DFT results

Crystal & Case & Theory & Remark & Overall ESR hyperfine broadening from In, Ga and H nuclei (standard deviation σ) [mT] & rms EPR linewidth ΔB$_{rms}$ (whole pattern, In, Ga and H hyperfine structure, top-contributing nucleus left out) [mT] & Effective fraction of the ~170-atom cell over which the spin is delocalised (participation ratio) \\
\hline
non-crystalline InGaZnO$_4$ formed by cooling at 270 kelvin per picosecond & interstitial H (charge 0; as H on metal; nearest metals Zn at 1.8 Å, Zn at 2.0 Å, In at 2.3 Å, Ga at 2.7 Å and Ga at 3.1 Å) & DFT-r2SCAN & not checked against measurements; a learned potential made the glass; this form is never the stable one in HSE06 & 17.8 & 12.0 & 0.043 \\